Computed values

Formula, Space group, Theory, Result
CeCoSi2, Cmcm, r2SCAN, ρ 6.38 g/cc; E_hull (compound itself excluded from the hull) -20 meV per atom; energy of cohesion 5.24 eV per atom; DOS at E_F 0.80 per eV per atom
BaSrBi, #139, r2SCAN+rVV10, ρ 5.72 g/cc; energy of cohesion 3.26 eV per atom; DOS at E_F 0.213 per eV per atom
Ag9Cu8Ga21O36, P-3m1, PBEsol, ρ 6.83 g/cc; DOS at E_F 0.06 per eV per atom
YSbTe, P4/nmm, r2SCAN+rVV10, enthalpy of formation -1.3 eV per atom